Relaxed structures from a DFT study of Au on B's site at the B core of the 30° Shockley partial in BAs (F-43m)

They can include metastable forms and reference structures, such as a clean host or a free molecule. Learned potentials proposed many of the starting structures, and made any amorphous part.

The defect in the dipole's cell (As288AuB287, charge -2), relaxed in r2SCAN:
576
Lattice="18.0959 -16.6167 0.8433 17.1672 16.6167 -0.6945 0 0 13.5337" pbc="T T T"
As 10.556 7.949 -0.284
B 12.537 8.624 -0.179
B 24.26 8.649 -0.203
As 12.564 10.705 -0.168
B 14.581 3.098 -0.061
As 14.531 5.169 -0.12
As 20.4 5.18 -0.092
B 16.486 5.861 -0.095
B 22.337 5.881 -0.133
As 16.471 7.932 -0.107
As 22.321 7.943 -0.142
B 18.425 8.624 -0.099
As 18.436 10.696 -0.074
B 14.539 11.388 -0.088
B 20.386 11.388 -0.091
As 18.51 2.412 -0.024
B 20.443 3.111 -0.048
As 14.595 13.465 -0.007
As 20.416 13.46 -0.036
B 16.558 14.164 0.013
B 12.803 0.327 0.081
As 10.9 -0.381 0.154
B 10.94 -2.467 0.256
B 9.058 -5.295 0.409
B 26.634 -5.13 0.401
As 9.048 -3.269 0.4
As 7.094 -5.924 0.505
B 5.189 -2.465 0.613
Au 28.652 -2.347 0.733
As 5.234 -0.362 0.74
B 3.339 0.349 0.825
As 34.756 -0.357 0.988
B 32.843 0.346 1.044
As 3.547 2.432 1.009
B 5.559 3.104 1.083
As 5.597 5.185 1.152
B 29.109 3.204 1.337
As 29.138 5.249 1.347
B 7.586 5.857 1.31
As 28.825 -0.063 1.372
B 9.573 8.688 1.362
As 9.648 2.354 1.494
As 27.151 2.594 1.529
As 11.566 5.165 1.485
As 23.321 5.2 1.547
B 25.249 5.925 1.457
As 13.525 7.936 1.531
As 25.24 7.971 1.459
As 21.432 2.423 1.645
B 11.609 3.085 1.558
B 23.356 3.133 1.587
As 17.474 5.172 1.607
B 13.533 5.859 1.551
B 19.42 5.866 1.599
As 19.402 7.934 1.589
B 15.49 8.625 1.58
B 21.347 8.627 1.562
As 15.509 10.7 1.608
As 21.35 10.69 1.582
B 17.47 11.393 1.629
As 25.401 -0.272 1.748
B 21.527 0.35 1.722
As 15.581 2.408 1.655
B 17.522 3.103 1.655
As 17.516 13.468 1.696
B 19.466 14.165 1.683
As 8.075 -0.568 1.816
As 13.773 -0.361 1.792
As 19.596 -0.349 1.755
B 9.897 0.305 1.819
B 15.693 0.337 1.76
As 15.785 -14.172 1.875
B 17.745 -13.474 1.858
As 17.795 -11.402 1.915
B 19.759 -10.713 1.926
As 19.776 -8.638 1.947
As 15.849 -5.875 1.935
B 17.795 -5.185 1.918
As 11.918 -3.141 1.945
As 17.746 -3.115 1.867
As 23.629 -3.083 1.95
B 13.844 -2.435 1.879
B 19.687 -2.421 1.86
B 13.916 -10.69 1.974
As 13.92 -8.63 1.986
B 21.741 -7.951 1.984
B 15.866 -7.942 1.95
As 21.732 -5.872 1.961
B 11.951 -5.21 1.99
B 23.695 -5.168 2.012
B 25.574 -2.344 1.96
As 25.698 -8.655 2.121
B 10.031 -7.984 2.081
As 10.025 -5.943 2.082
B 8.079 -2.576 2.096
As 27.682 -5.807 2.163
B 6.124 -5.242 2.223
B 27.123 0.669 2.247
As 6.135 -3.188 2.262
B 29.698 -5.167 2.356
B 6.312 0.308 2.424
As 2.377 -0.356 2.504
As 29.931 -3.095 2.605
B 31.838 -2.425 2.598
B 0.46 0.349 2.557
As 31.913 -0.33 2.742
As 6.558 2.374 2.77
B 30.056 0.439 2.883
As 30.091 2.514 2.99
As 8.58 5.134 3.047
B 8.584 3.023 3.09
B 10.556 5.857 3.137
B 28.165 5.941 3.061
As 10.557 7.96 3.096
B 26.189 3.334 3.181
As 26.197 5.327 3.16
As 22.325 7.943 3.241
B 12.537 8.631 3.206
B 24.268 8.638 3.181
As 12.564 10.719 3.23
As 12.628 2.397 3.297
As 24.319 2.472 3.289
B 14.578 3.099 3.321
B 20.449 3.109 3.335
As 14.53 5.17 3.262
As 20.405 5.179 3.291
B 16.486 5.862 3.288
B 22.343 5.88 3.25
As 16.473 7.934 3.276
B 18.427 8.627 3.284
As 18.44 10.699 3.309
B 14.545 11.399 3.307
B 20.391 11.393 3.291
As 20.428 13.466 3.346
B 18.611 0.341 3.442
B 24.353 0.377 3.386
As 18.515 2.412 3.359
As 14.65 13.476 3.423
B 16.595 14.17 3.43
As 18.703 -14.177 3.534
B 16.757 -2.424 3.548
As 10.866 -0.378 3.533
As 16.678 -0.353 3.465
As 22.469 -0.332 3.452
B 12.778 0.325 3.46
B 20.681 -13.479 3.554
B 14.86 -13.44 3.602
As 14.888 -11.379 3.646
As 20.735 -11.406 3.617
B 16.836 -10.698 3.619
As 16.844 -8.63 3.637
B 18.797 -7.944 3.636
As 18.782 -5.874 3.619
B 14.867 -5.186 3.627
B 20.735 -5.184 3.634
As 14.821 -3.118 3.579
As 20.679 -3.112 3.58
B 10.934 -2.458 3.634
B 22.617 -2.403 3.598
B 22.714 -10.726 3.676
As 22.736 -8.641 3.691
B 12.945 -7.941 3.69
As 12.928 -5.881 3.677
As 24.717 -5.847 3.737
As 26.727 -3.018 3.739
As 11.002 -8.633 3.763
B 24.71 -7.946 3.779
B 9.054 -5.265 3.783
B 26.697 -5.121 3.821
As 9.035 -3.223 3.775
As 7.1 -5.924 3.888
B 5.205 -2.459 3.994
As 5.29 -0.364 4.121
B 27.207 0.61 4.051
B 28.78 -2.361 4.155
B 3.373 0.343 4.194
As 34.764 -0.351 4.403
As 3.557 2.425 4.388
As 28.977 -0.282 4.472
B 32.845 0.363 4.461
B 5.568 3.093 4.462
As 5.602 5.178 4.532
B 29.129 3.228 4.692
As 29.142 5.262 4.726
B 7.586 5.852 4.691
As 27.204 2.554 4.754
B 9.569 8.665 4.755
As 9.644 2.35 4.879
B 11.602 3.085 4.941
As 11.565 5.164 4.867
As 23.317 5.207 4.942
B 13.532 5.856 4.932
B 25.243 5.943 4.88
As 13.526 7.934 4.911
As 25.236 7.986 4.872
B 21.348 8.63 4.944
As 25.511 -0.267 5.011
As 15.577 2.405 5.036
As 21.427 2.426 5.039
B 17.52 3.101 5.037
B 23.348 3.14 4.982
As 17.474 5.171 4.988
B 19.42 5.867 4.981
As 19.404 7.935 4.97
B 15.492 8.622 4.963
As 15.514 10.696 4.993
As 21.354 10.694 4.964
B 17.477 11.391 5.014
As 8.041 -0.54 5.115
B 15.679 0.335 5.141
B 21.509 0.353 5.131
As 17.543 13.465 5.09
B 19.489 14.165 5.073
B 17.752 -13.47 5.249
B 19.682 -2.42 5.247
As 13.749 -0.359 5.177
As 19.587 -0.348 5.157
B 9.863 0.3 5.199
As 15.794 -14.163 5.27
As 17.8 -11.398 5.3
B 19.763 -10.71 5.311
As 19.781 -8.635 5.33
B 15.867 -7.939 5.334
As 15.848 -5.873 5.319
As 21.742 -5.866 5.342
B 17.794 -5.184 5.302
As 11.903 -3.132 5.331
As 17.742 -3.114 5.253
As 23.682 -3.077 5.315
B 13.832 -2.431 5.264
B 25.657 -2.337 5.337
B 13.919 -10.683 5.355
As 13.921 -8.625 5.37
B 21.748 -7.946 5.366
B 11.944 -5.199 5.375
B 23.709 -5.162 5.393
As 25.698 -8.663 5.505
B 10.022 -7.961 5.475
As 10.012 -5.911 5.472
B 8.073 -2.525 5.481
As 27.68 -5.849 5.566
B 6.127 -5.234 5.605
As 6.146 -3.179 5.643
B 29.666 -5.186 5.749
B 6.341 0.308 5.846
As 29.713 -3.097 5.861
B 31.714 -2.428 5.934
As 2.413 -0.357 5.884
B 0.498 0.35 5.94
As 31.809 -0.335 6.133
B 29.857 0.393 6.244
As 6.555 2.373 6.159
As 30.031 2.476 6.352
As 8.578 5.129 6.43
B 28.171 5.924 6.442
B 8.576 3.024 6.471
B 26.262 3.137 6.538
As 26.236 5.218 6.53
B 10.554 5.846 6.522
As 10.557 7.942 6.481
As 14.531 5.159 6.641
B 22.336 5.887 6.636
As 22.322 7.951 6.627
B 12.535 8.622 6.582
B 24.259 8.664 6.57
As 12.555 10.707 6.599
B 24.504 0.386 6.737
As 12.62 2.392 6.682
As 18.507 2.413 6.743
As 24.344 2.449 6.66
B 14.574 3.09 6.703
B 20.44 3.114 6.719
As 20.399 5.183 6.675
B 16.486 5.857 6.67
As 16.475 7.929 6.657
B 18.429 8.624 6.667
As 18.444 10.696 6.693
B 14.532 11.392 6.679
B 20.395 11.392 6.676
As 20.44 13.465 6.734
As 16.663 -0.353 6.847
As 22.552 -0.334 6.812
B 18.589 0.342 6.825
As 14.586 13.469 6.762
B 16.56 14.166 6.785
As 18.717 -14.177 6.918
B 20.69 -13.481 6.935
B 16.745 -2.425 6.928
As 10.816 -0.377 6.917
B 12.748 0.323 6.857
B 14.827 -13.465 6.984
As 14.872 -11.394 7.029
As 20.739 -11.409 6.999
B 16.828 -10.707 7.002
As 16.841 -8.636 7.02
B 18.797 -7.947 7.018
As 18.783 -5.874 7
B 14.862 -5.188 7.009
B 20.739 -5.183 7.013
As 14.812 -3.119 6.96
As 20.695 -3.108 6.952
B 10.919 -2.448 7.023
B 22.652 -2.406 6.965
B 22.716 -10.73 7.056
As 10.997 -8.642 7.145
As 22.735 -8.645 7.072
B 12.94 -7.946 7.074
As 12.922 -5.882 7.059
As 24.71 -5.855 7.123
B 24.708 -7.954 7.163
B 9.039 -5.224 7.183
B 26.684 -5.131 7.209
As 9.008 -3.167 7.175
As 26.688 -3.017 7.154
As 7.094 -5.905 7.277
B 5.215 -2.461 7.384
B 28.709 -2.377 7.535
As 5.319 -0.373 7.512
B 3.396 0.338 7.582
As 34.767 -0.355 7.754
B 32.851 0.351 7.811
As 3.559 2.423 7.771
B 5.561 3.1 7.841
As 5.598 5.179 7.915
As 28.853 -0.302 7.957
B 29.111 3.185 8.094
As 29.136 5.235 8.111
B 7.583 5.846 8.074
B 9.566 8.65 8.136
B 25.249 5.925 8.227
As 25.239 7.974 8.229
As 9.622 2.341 8.259
As 27.177 2.523 8.275
B 11.59 3.073 8.325
As 11.56 5.151 8.251
As 23.319 5.202 8.314
B 13.533 5.838 8.307
As 13.53 7.906 8.28
B 15.49 8.615 8.341
B 21.346 8.628 8.331
As 15.575 2.406 8.421
As 21.429 2.424 8.409
B 17.518 3.101 8.422
B 23.353 3.136 8.352
As 17.472 5.17 8.373
B 19.417 5.866 8.367
As 19.402 7.933 8.356
As 15.511 10.692 8.366
As 21.352 10.691 8.352
B 17.471 11.39 8.391
B 19.476 14.164 8.446
As 19.591 -0.349 8.516
As 25.39 -0.293 8.514
B 15.678 0.336 8.526
B 21.52 0.352 8.484
As 17.521 13.465 8.456
As 15.791 -14.174 8.642
B 17.749 -13.476 8.624
As 17.737 -3.116 8.625
B 13.83 -2.431 8.648
B 19.675 -2.422 8.614
As 13.748 -0.36 8.558
B 9.79 0.293 8.583
As 17.797 -11.404 8.681
B 13.912 -10.697 8.74
B 19.76 -10.715 8.692
As 19.777 -8.641 8.712
B 21.742 -7.954 8.748
B 15.863 -7.945 8.715
As 15.845 -5.878 8.699
As 21.731 -5.876 8.724
B 17.79 -5.187 8.681
As 11.901 -3.131 8.712
As 23.651 -3.095 8.703
As 13.917 -8.634 8.752
As 10.011 -5.913 8.85
B 11.943 -5.199 8.759
B 23.693 -5.176 8.778
B 25.609 -2.362 8.752
As 25.694 -8.671 8.889
B 10.022 -7.964 8.851
As 27.675 -5.867 8.945
B 8.056 -2.523 8.915
B 6.123 -5.237 8.996
As 6.138 -3.185 9.04
B 27.161 0.563 8.956
B 29.668 -5.218 9.119
As 29.706 -3.133 9.19
B 6.265 0.323 9.226
B 31.715 -2.451 9.302
As 8.077 -0.533 9.308
As 2.396 -0.358 9.263
B 0.468 0.344 9.322
As 31.895 -0.364 9.487
As 6.533 2.38 9.541
B 30.015 0.33 9.593
As 30.074 2.44 9.725
As 8.572 5.122 9.816
B 28.165 5.926 9.819
B 8.566 3.016 9.856
B 26.203 3.283 9.926
As 26.204 5.292 9.914
B 10.549 5.837 9.905
As 10.553 7.93 9.863
B 12.544 8.577 9.944
B 24.266 8.636 9.95
As 12.573 10.633 9.946
As 24.316 2.462 10.046
As 14.528 5.165 10.028
B 22.341 5.879 10.017
As 16.471 7.93 10.041
As 22.324 7.941 10.009
B 24.341 0.373 10.145
As 12.62 2.39 10.065
As 18.513 2.412 10.124
B 14.572 3.095 10.089
B 20.447 3.109 10.1
As 20.403 5.178 10.057
B 16.483 5.859 10.055
B 18.425 8.624 10.05
As 18.437 10.696 10.074
B 14.533 11.374 10.058
B 20.387 11.39 10.059
As 14.596 13.454 10.132
As 20.422 13.463 10.115
As 16.677 -0.353 10.226
As 22.458 -0.337 10.208
B 12.77 0.321 10.243
B 18.609 0.34 10.205
B 16.563 14.16 10.162
As 18.703 -14.182 10.3
B 20.681 -13.486 10.316
As 14.82 -3.12 10.341
As 20.657 -3.118 10.323
B 16.755 -2.425 10.31
B 22.584 -2.412 10.328
As 10.842 -0.377 10.306
B 14.842 -13.472 10.362
As 14.876 -11.402 10.41
As 20.732 -11.413 10.382
B 16.827 -10.711 10.384
B 22.71 -10.732 10.439
As 16.838 -8.641 10.402
B 18.791 -7.952 10.399
As 12.926 -5.884 10.439
As 18.774 -5.881 10.381
B 14.866 -5.189 10.391
B 20.724 -5.191 10.393
B 10.923 -2.456 10.411
As 11.001 -8.644 10.521
As 22.728 -8.65 10.456
B 24.702 -7.962 10.546
B 12.943 -7.947 10.454
As 24.7 -5.867 10.503
As 26.671 -3.048 10.525
B 9.049 -5.263 10.575
B 26.676 -5.154 10.583
As 9.022 -3.221 10.566
As 7.097 -5.927 10.659
B 5.198 -2.461 10.766
B 27.215 0.54 10.781
B 28.727 -2.436 10.873
As 5.267 -0.365 10.892
B 3.362 0.342 10.977
As 28.964 -0.36 11.235
As 34.745 -0.362 11.159
B 32.813 0.335 11.226
As 3.548 2.427 11.158
B 5.551 3.106 11.226
As 5.592 5.181 11.301
B 29.124 3.184 11.438
As 27.203 2.5 11.508
As 29.14 5.233 11.481
B 7.578 5.844 11.458
B 9.559 8.646 11.519
As 9.627 2.342 11.647
As 11.56 5.155 11.637
B 25.247 5.924 11.634
As 25.24 7.97 11.63
B 11.596 3.073 11.711
B 23.349 3.134 11.743
As 23.317 5.201 11.705
B 13.53 5.85 11.701
B 19.418 5.865 11.748
As 13.523 7.925 11.676
As 19.4 7.932 11.738
B 15.489 8.618 11.728
B 21.344 8.624 11.712
As 21.346 10.686 11.733
As 25.482 -0.288 11.759
As 15.579 2.407 11.803
As 21.427 2.423 11.802
B 17.521 3.102 11.804
As 17.473 5.171 11.756
As 15.509 10.692 11.753
B 17.469 11.387 11.776
As 17.515 13.461 11.839
B 19.466 14.162 11.831
As 13.771 -0.362 11.936
As 19.586 -0.35 11.921
B 15.693 0.336 11.906
B 21.508 0.35 11.894
As 15.778 -14.185 12.033
B 17.74 -13.482 12.012
As 17.742 -3.117 12.015
As 23.583 -3.096 12.036
B 13.842 -2.435 12.029
B 19.681 -2.423 12.006
B 25.495 -2.365 12.04
B 9.831 0.293 12.002
As 17.791 -11.409 12.065
B 13.914 -10.698 12.118
B 19.755 -10.719 12.076
As 13.918 -8.636 12.133
As 19.772 -8.645 12.095
B 21.735 -7.959 12.131
B 15.864 -7.946 12.098
As 15.847 -5.879 12.083
As 21.721 -5.881 12.104
B 11.95 -5.21 12.141
B 17.792 -5.188 12.066
B 23.676 -5.179 12.149
As 11.915 -3.14 12.092
B 10.03 -7.986 12.234
As 10.025 -5.945 12.232
As 25.688 -8.676 12.273
As 27.666 -5.877 12.32
B 8.06 -2.573 12.301
B 29.695 -5.324 12.444
B 6.119 -5.248 12.374
As 29.791 -3.321 12.415
As 6.125 -3.196 12.419
As 8.058 -0.563 12.598
As 2.382 -0.359 12.649
B 6.24 0.325 12.604
B 31.709 -2.478 12.674
B 0.473 0.345 12.702
As 31.778 -0.372 12.909
As 6.532 2.387 12.925
B 29.83 0.364 13.034
As 30.021 2.469 13.119
B 8.572 3.024 13.241
As 8.575 5.132 13.2
B 28.175 5.908 13.201
B 26.258 3.133 13.296
As 26.237 5.212 13.287
B 10.553 5.849 13.291
As 12.632 2.396 13.447
As 24.341 2.445 13.423
B 24.505 0.386 13.502
As 16.673 -0.354 13.615
As 22.55 -0.336 13.577
B 18.597 0.34 13.593
As 18.704 -14.181 13.683
B 14.819 -13.473 13.749
B 20.678 -13.481 13.702
As 14.823 -3.123 13.726
As 20.683 -3.11 13.721
B 16.756 -2.426 13.696
B 22.63 -2.407 13.727
As 14.867 -11.399 13.795
As 20.73 -11.411 13.767
B 16.823 -10.711 13.768
B 22.706 -10.733 13.825
As 22.722 -8.653 13.841
As 16.838 -8.639 13.786
B 12.944 -7.953 13.838
B 18.793 -7.95 13.784
As 12.929 -5.89 13.824
As 18.779 -5.877 13.767
B 14.867 -5.192 13.776
B 20.734 -5.185 13.781
As 26.399 -3.038 13.771
As 11.003 -8.659 13.905
B 24.691 -7.968 13.928
As 24.681 -5.877 13.88
